Simulation summary

When the reaction Mg-O + H2O → Mg-OH + H-O of one molecule with one Mg-O bond in MgAl2O4 glass (one 2.27 Å bond, chosen for its low-lying saddle point, between the attacked Mg (bonded to 5 O) and the leaving O (bonded to 2 Al and 2 Mg, at 86°, 89° and 127° to the bond)) is calculated with r²SCAN+rVV10 (remark: a learned potential made the glass; other bonds change too; rough, as the saddle's unstable mode wasn't resolved), the ZPE of the transition state minus that of the free gas and the empty glass is 0.04 eV. We ran r²SCAN+rVV10 on the reaction Si-H + H2 → Si-H + H2 of one molecule with one Si-H bond in hydrogenated amorphous silicon nitride (SiN:H) with 20% H (modelled as Si44N62H26) (at one 1.47 Å bond picked as typical, with the attacked Si bonded to 1 H and 3 N, and the leaving H to 1 Si) (remark: the glass is a bond-switching model; other bonds change too) and found that its ZPE of the transition state minus that of the free gas and the empty glass is 0.12 eV. We ran r²SCAN+rVV10 on the reaction O-H* + MoO2Cl2 → O-MoO2Cl* + HCl (first ligand exchange) on TiN(111), with a full layer of O in the places of the next N, and H on one O in three (0.93 nm² surface cell) and found that its ZPE contribution to the saddle-point energy relative to the separated reactants is -0.10 eV and its difference in zero-point energy between the separated products and the separated reactants (products minus reactants) is -0.13 eV. We ran r²SCAN+rVV10 on the reaction C5H14NSi* + H2O → SiMe3(NMe2) + OH* at a full inhibitor layer of (dimethylamino)trimethylsilane (bound by SiMe3(NMe2) → SiC5H14N* + ½ H2; 2.0 per nm²) on clean molybdenum (110) surface (1.54 nm² supercell) and found that its ZPE correction to ETS (reference: separated reactants) is -0.06 eV. We ran r²SCAN+rVV10 on the reaction Si-O + HF → Si-F + H-O of one molecule with one Si-O bond in amorphous SiO2 of ordinary density, built by bond switching (at one 1.61 Å bond picked as typical, with the attacked Si bonded to 4 O, and the leaving O to 2 Si at an angle of 141° to the bond) (remark: the glass is a bond-switching model; the highest of 2 saddles) and found that its ZPE of the transition state minus that of the free gas and the empty glass is 0.02 eV. We ran r²SCAN+rVV10 on the reaction P-O + NH3 → P-NH2 + H-O of one molecule with one P-O bond in BPSG (Si28B6P4O75 model, Si:B:P = 14:3:2) (at one 1.58 Å bond picked for a low transition state and for a low product, with the attacked P bonded to 4 O, and the leaving O to 1 P and 1 Si at an angle of 122° to the bond) (remark: the glass is a bond-switching model) and found that its ZPE of the transition state minus that of the free gas and the empty glass is 0.09 eV. We ran r²SCAN+rVV10 on the reaction Si-C + H2 → Si-H + H-C of one molecule with one Si-C bond in hydrogenated amorphous silicon carbide (SiC:H) with 42% H (modelled as Si40C44H60) (at one 2.1 Å bond picked for a low product, with the attacked Si bonded to 4 C, and the leaving C to 4 Si at angles of 98°, 109° and 128° to the bond) (remark: the glass is a bond-switching model; other bonds change too) and found that its ZPE of the transition state minus that of the free gas and the empty glass is 0.15 eV. We ran r²SCAN+rVV10 on the reaction Si-CH3 + HCl → Si-Cl + CH4 of one molecule with one Si-CH3 bond in non-crystalline SiCN hydrogenated to 39 at.% H (cell formula Si36N22C28H54) (at one 1.87 Å bond picked for a low transition state and for a low product, with the attacked Si bonded to 2 N and 2 C, and the leaving C to 3 H and 1 Si at angles of 110°, 111° and 113° to the bond) (remark: the glass is a bond-switching model; the highest of 2 saddles) and found that its ZPE of the transition state minus that of the free gas and the empty glass is 0.01 eV. We ran r²SCAN+rVV10 on the reaction SiH3(g) + Cl* → SiH3Cl(g) (abstraction by a radical) at a surface Si atom that is rebonded to a step on Cl-covered Si(001)-2×1 with rebonded SB steps (4.73 nm² surface cell) and found that its ZPE contribution to the saddle-point energy relative to the separated reactants is 0.11 eV and its difference in zero-point energy between the separated products and the separated reactants (products minus reactants) is 0.09 eV. When the reaction Si-Si + H2O → Si-OH + H-Si of one molecule with one Si-Si bond in silicon-rich hydrogenated amorphous silicon nitride (SiN:H) with 13% H (modelled as Si52N56H16) (at one 2.34 Å bond picked as typical, with the attacked Si bonded to 3 N and 1 Si, and the leaving Si to 2 N and 2 Si at angles of 98°, 118° and 121° to the bond) is calculated with r²SCAN+rVV10 (remark: the glass is a bond-switching model; leaves out any barrier to the bond's final parting), the ZPE of the transition state minus that of the free gas and the empty glass is -0.05 eV. When the reaction Ti-O + NH3 → Ti-NH2 + H-O of one molecule with one Ti-O bond in TiO2 glass (single reaction site picked for a low TS: breaking bond 1.92 Å, first shell of attacked Ti 5 O, first shell of leaving O 3 Ti, angles to the bond at leaving atom 105° and 114°) is calculated with r²SCAN+rVV10 (remark: a learned potential made the glass; other bonds change too; the attacked bond doesn't fully break), the ZPE of the transition state minus that of the free gas and the empty glass is 0.02 eV and the zero-point energy correction to the reaction energy (relative to the free gas and the empty glass) is 0.10 eV. When the reaction P-O + H2 → P-H + H-O of one molecule with one P-O bond in phosphosilicate glass with one P to eight Si (modelled as Si32P4O74) (at one 1.58 Å bond picked for a low transition state, with the attacked P bonded to 4 O, and the leaving O to 1 P and 1 Si at an angle of 143° to the bond) is calculated with r²SCAN+rVV10 (remark: the glass is a bond-switching model; the highest of 2 saddles; the H passes by way of another atom; a higher saddle may lie on the way), the ZPE of the transition state minus that of the free gas and the empty glass is 0.11 eV. When the reaction Si-N + NH3 → Si-NH2 + H-N of one molecule with one Si-N bond in Hf2Si2O5N2 glass (single representative site, d(Si–N) = 1.72 Å, attacked Si coordination: 2 O + 2 N, leaving N coordination: 3 Si, ∠Si–N–Si = 109° and 128° to the breaking bond) is calculated with r²SCAN+rVV10 (remark: a learned potential made the glass; other bonds change too; the attacked bond doesn't fully break), the ZPE of the transition state minus that of the free gas and the empty glass is -0.01 eV and the zero-point energy correction to the reaction energy (relative to the free gas and the empty glass) is 0.15 eV. When the reaction O-AlMe2* + O3 → O-AlMe(CH2-OOOH)* (oxidant's insertion; following O-H* + AlMe3 → O-AlMe2* + CH4; the grafted Al is bonded to one O and one OH of the surface) on (0001)-oriented α-Al2O3 with a hydroxylated surface, 15.3 bridge-bonded OH per nm² (1.37 nm² surface cell) is calculated with r²SCAN+rVV10, the ZPE contribution to the saddle-point energy relative to the separated reactants is -0.13 eV. We ran r²SCAN+rVV10 on the reaction Zr-O + H2 → Zr-H + H-O of one molecule with one Zr-O bond in amorphous ZrO2 (at one 2.13 Å bond picked as typical, with the attacked Zr bonded to 6 O, and the leaving O to 3 Zr at angles of 110° and 143° to the bond) (remark: a learned potential made the glass; other bonds change too; the attacked bond doesn't fully break) and found that its ZPE of the transition state minus that of the free gas and the empty glass is 0.16 eV and its zero-point energy correction to the reaction energy (relative to the free gas and the empty glass) is 0.28 eV.